With LAK on r2SCAN geometries, we obtain for an O atom (bonded to 2 In and 1 Ga; 2.65 Å from the defect) at an O vacancy holding one H (charge +1; as H on metal; the missing O was bonded to 3 In and 1 Ga; nearest metals Ga at 2.0 Å, In at 2.1 Å, In at 2.2 Å, In at 2.4 Å and In at 3.6 Å) in a-In-Ga-O (cation ratio In:Ga = 3:1) (remark: such values missed their lab check; a learned potential made the glass) an oxygen-17 quadrupolar coupling C_Q of 4.85 MHz.

With RPBE on rescaled r2SCAN geometries, we obtain for a neutral Nb vacancy in NbB2 (P6/mmm) (removed Nb referred to the pure element) (remark: not checked against measurements; the real crystal is probably full of vacancies, unlike this ideal one) an E_form of 1.35 eV.

Calculations on Zr substituting for Ni at the Σ5 (310)[001] symmetric tilt grain boundary in CsCl-type NiAl (one Zr atom per 0.52 nm² of boundary, pulled along its normal at 0 K with the lateral lattice held, 112-site bicrystal 5.7 Å across at its narrowest with boundaries 13 Å apart) with RPBE (remark: not checked against measurements; too small to tell from the scatter between runs) yield a relative change in ideal tensile strength, (σ_max − σ_max(clean GB))/σ_max(clean GB) of -9.6 %.

Calculations on an extra Br atom in amorphous Ti42Si8N50 (mean over cells, without zero-point energy) with RPBE on rescaled r2SCAN geometries (remark: not checked against measurements; the glass itself settled at a site, which makes this unsure; a most stable site has a host atom moved to another place, and a lower one may have been missed; an unconverged hop may be higher; leaves out a cell with no converged saddle; for H in metallic glasses such barriers are mostly above the measured ones; a learned potential made the glass) yield a diffusion activation energy E_D of 4.40 eV.

With TASK, we obtain for a V_O carrying 2 extra H atoms near the Si4O5N2/Si(001) heterointerface (0.6 Å into the amorphous Si4O5N2 from interface 1) (remark: one site in one model; shallow levels aren't counted) a q for all E_F within the Si band gap of 0.00 e.

With r2SCAN+rVV10//rev-vdW-DF2, we obtain for the reaction Hf(N(CH3)2)2(NH2)(Cp)* → Hf(HN(CH3)2)(N(CH3)2)Cp(NH)* on Hf/N-terminated HfN(100) (remark: this method puts whole depositions too far uphill) a reaction energy for separately adsorbed reactants and products of 0.93 eV.

With PBEsol, we obtain for WC (P-6m2) (WC-type structure, under a constant hydrostatic tension of 2 GPa, in tension along [0001], other stresses relaxed, stress and strain counted from the hydrostatic state) (remark: past the first instability in r2SCAN) a σ_true at 12.5% tensile strain of 80.5 GPa, a σ_true at 15% tensile strain of 90.1 GPa, a σ_true at 17.5% tensile strain of 97.6 GPa, a σ_true at 20% tensile strain of 102.6 GPa, a σ_true at 22.5% tensile strain of 105.4 GPa and a σ_true at 25% tensile strain of 106.9 GPa.

Calculations on TaCp(CO)4 adsorbed on N-terminated ε-TaN(10-11) with rev-vdW-DF2 yield a maximum C-O bond length within the adsorbate of 1.38 angstrom.

Calculations on surface reaction SiH3CH3* → CH3* + SiH3* over Si-terminated tetragonal MoSi2(112) pre-covered by 2.4 adsorbed (CH3)3CN per square nanometre (1.65 nm² cell) with RPBE//rev-vdW-DF2 (remark: a structure isn't fully relaxed; the barrier may be too low, as DFT didn't follow the whole path; the reactant is unbound in this method, so this means little) yield an energy barrier for the surface reaction from the adsorbed initial state of 2.17 eV.

With HSE06, we obtain for Hf_Si in the vicinity of the HfO2/Si(001) interface (1.3 Å into the Si from interface 2, the lower (001) face of Si against HfO2, at a site bonded to 4 Si) (remark: one site in one model) a net spin moment, q = -1 of 1 Bohr magnetons, a nearest-neighbour distance of the Hf atom (Hf–O), q = -1 of 2.153 angstrom, an IAO atomic charge of Hf for the defect in charge state -1 of 0.97 e and a max. Hirshfeld spin per atom (Si, q = -1) of 0.26 Bohr magnetons.

Calculations on a B substitutional on Ga neighboring a Mg substitutional on Ga in GaAs (charge -1, Cs symmetry) with PBEsol at r2SCAN's lattice yield an average B–As bond length (4 bonds of the defect B, 64-site supercell, single k-point) of 2.157 angstrom and an average Mg–As bond length (4 bonds of the defect Mg, 64-site supercell, single k-point) of 2.549 angstrom.

Calculations on a substrate-free Hf0.5Zr0.5O2 film 8 cation layers thick, cut parallel to the (112) plane of the tetragonal P42/nmc crystal (indexed on a 3.6 × 3.6 × 5.2 Å cell, Hf and Zr in alternate planes, with 1 HCl taken up on each face per 37 Å² cell) with one-shot HSE06 on r2SCAN+rVV10 orbitals and geometries (remark: not checked against measurements; it may have no barrier to the lower form; sensitive to the arrangement of H; only metastable; the k-mesh can miss a band edge) yield an ionization energy of the surface with the higher vacuum level of 9.19 eV, a surface ionization potential on the side where the vacuum level lies lower of 9.05 eV, an E_EA on the high-vacuum-level side of the film of 3.52 eV, an E_EA on the low-vacuum-level side of the slab of 3.38 eV and a computed band gap (counting any surface states) of 5.67 eV.

With rev-vdW-DF2, we obtain for CH3OH(a) → CH3(a) + OH(a) on Mo(110) precovered with 12.5 × 10¹⁴ CO/cm² (1.12 nm² cell) a C–O distance in the transition state, breaking bond of 2.23 angstrom, an absolute value of the transition-state imaginary frequency, frozen slab of 293 cm-1, a q_ads(TS), net Bader charge of -0.18 e and a ΔE_ZPE‡ for the forward reaction of -0.13 eV.

With LDA, we obtain for O-deficient, Ga-doped monoclinic Hf0.5Zr0.5O2 (P21/c), 12.5% of cation sites holding Ga and 3.12% of O sites empty for charge neutrality (clamped to the polar phase's (001) plane at +2% biaxial strain, in its own lowest orientation, one quasi-random Hf14Zr14Ga4O62 cell) (remark: not checked against measurements; the polar phase is strongly distorted) a ΔE relative to the polar Pca2_1 film of -67.3 meV per formula unit.

Calculations on the transition state of the gas-phase protolysis SiCl4 + HBr → SiBrCl3 + HCl (singlet path) with ωB97X-D3(BJ) yield a r_Si–Cl (breaking bond) of 2.33 angstrom, a MBO(Si–Cl) for the breaking bond of 0.69, a r_H–Br (breaking bond) of 1.85 angstrom, a MBO(H–Br) for the breaking bond of 0.30, a d(Si–Br) of the forming bond of 2.50 angstrom and a MBO(Si···Br) for the bond being formed of 0.74.

Calculations on zb-Al0.67Sc0.33N:Zn,Ti with Zn on 2.08% and Ti on 2.08% of cation sites (stress-free, one quasi-random Al30Sc16TiZnN48 cell) with r2SCAN (remark: not checked against measurements) yield a lattice constant a of 4.546 angstrom.